bilayer van der Waals heterostructure of MgCl$_{2}$ on HfS$_{2}$ in the antiparallel AbC BaC configuration, site order bottom to top, uppercase = anion, coherently strained layers; DFT-LDA (remark: not checked against measurements); energy difference relative to the AbC AcB stacking configuration: 10.40 meV per unit cell; distance from the top atomic plane of the lower layer to the bottom atomic plane of the upper layer: 3.008 Å; ΔV (top vacuum − bottom vacuum): 81.2 mV; interlayer C-mode frequency (rigid-layer approximation): 14.7 cm^-1; layer-breathing phonon frequency with the layers treated as rigid: 37.7 cm^-1
borosilicate glass with 4 B per 15 Si and one extra Rh atom, -1 charge state, Fermi level at the middle of the gap, averaged over supercells using the most stable site in each; DD-PBE0 on r2SCAN geometries (remark: not checked against measurements; the glass is a bond-switching model); E$_{sol}$ (ref. free Rh atom): 1.97 eV
intact Si–O bond near the interface of monoclinic-phase HfO$_{2}$(001) on amorphous SiO$_{2}$, 0.6 Å into the amorphous SiO2 from interface 1, total charge 0, reaction: Si-O + a free H atom → Si• + H-O; HISS (remark: one path at one site in one model; the bonds that change differ from those named; the path may cross electronic states; not checked against measurements); activation barrier in the forward direction: 0.63 eV; activation energy of the reverse reaction: 0.41 eV
Ta replacing Al at the (112)[1-10] STGB in θ-CuAl$_{2}$, substitutional at the most compressed Al site, one solute per 0.83 nm²; r²SCAN (remark: not checked against measurements); E$_{seg}$ vs. substitutional solute in bulk CuAl$_{2}$ (E$_{seg}$ < 0: segregation favored): 0.46 eV
carbon substituting for oxygen together with added hydrogen near the amorphous HfO$_{2}$/amorphous InGaZnO$_{4}$ interface, within non-crystalline InGaZnO$_{4}$, 1.0 Å from interface no. 2; HSE (remark: one site in one model; the passivant doesn't stay bonded at the defect); total spin magnetic moment (q = +4): 1 μB; maximum Hirshfeld spin moment on a single atom (C), charge state +4: 0.34 μB
amorphous Ga-Zn-O with Ga:Zn = 1:2, O atom (bonded to 1 Ga and 2 Zn at 1.79 to 1.97 Å), melt-quench model no. 5, without defects; r²SCAN (remark: such values missed their lab check; a learned potential made the glass); ¹⁷O quadrupolar coupling constant C_Q: 5.52 MHz; asymmetry η$_{Q}$ of the quadrupole coupling tensor: 0.25
amorphous Ga-Zn-O with Ga:Zn = 2:1, O atom (bonded to 1 Ga and 2 Zn; 2.23 Å from the defect) at interstitial H (charge -1; as a hydroxyl; nearest metals Ga at 2.4 Å, Zn at 2.5 Å, Zn at 3.1 Å, Ga at 3.1 Å and Zn at 3.2 Å); r²SCAN (remark: such values missed their lab check; a learned potential made the glass; it may ionize in a larger cell; metals trap two of the electrons); ¹⁷O quadrupolar coupling constant C_Q: 4.20 MHz; asymmetry η$_{Q}$ of the quadrupole coupling tensor: 0.59
a-InGaZnO$_{4}$ (cooling rate 3 K/ps), hydroxyl's H at interstitial H (charge +1); r²SCAN (remark: such values missed their lab check, which had only other elements; a learned potential made the glass; some sites include a lasting rearrangement of the glass); avg. absolute ²H QCC (C_Q, 33 sites): 0.232 MHz; ²H nuclear quadrupole coupling constant C_Q (absolute value, minimum over 33 sites): 0.128 MHz; ²H nuclear quadrupole coupling constant C_Q (absolute value, maximum over 33 sites): 0.299 MHz; site-to-site variation in the absolute ²H quadrupole coupling constant C_Q (1σ, 33 sites): 0.044 MHz; average of abs(C_Q) for hydrogen-2 over the 3 sites where the O it is bound to is bonded to 2 In: 0.247 MHz; ²H nuclear quadrupole coupling constant C_Q for H on O coordinated to 2 In and 1 Zn (mean absolute value, 5 sites): 0.271 MHz